DFT results

a free-standing (001) film of 8 cation layers cut from monoclinic (P21/c) Hf0.5Zr0.5O2, Hf and Zr in alternate planes, with 2 × (O replaced by 2 F) on each face per 27 Å² cell by r2SCAN+rVV10 (remark: not checked against measurements) -> specific surface energy (mean of both faces, relative to the crystal and free HF and H2O at 0 K) -0.96 J m-2, E_form referenced to monoclinic P21/c bulk and free molecular HF and H2O at 0 K -198.2 meV per cation, parent-crystal ΔE vs. bulk monoclinic (P21/c) 0.4 meV per cation, reaction energy relative to the bare film per O replaced by 2 F, consuming HF and releasing H2O (negative if favorable) -2.398 eV, unsigned vacuum potential jump ΔV_vac between opposite faces 0.08 eV, Δ(E_vac − E_VBM) relative to the bare film (bulk VBM, mean of the two faces) 1.76 eV
the Σ67 (972)[-111] symmetric tilt grain boundary in fcc Rh by r²SCAN (remark: this method missed its lab check) -> specific grain boundary energy 1.563 J m-2, area-normalised excess volume 0.32 angstrom
gaseous Ru(CO)3(thf)⁺, doublet, cation of: tricarbonyl(tetrahydrofuran)ruthenium by ωB97X-D3(BJ) -> zero-point vibrational energy (ZPVE) 3.953 eV
the aqueous half-reaction [Co(NH3)3(H2O)3]³⁺ + e⁻ ⇌ [Co(NH3)3(H2O)3]²⁺ by r2SCAN-D4/SMD//B3LYP-D4 with no outer waters and a literature proton hydration energy (remark: the same calculation in ωB97M-V/SMD missed its lab check; the method's mean absolute error on like measurements is 0.26 V; a species may have a lower form) -> standard potential E° vs. SHE 0.74 V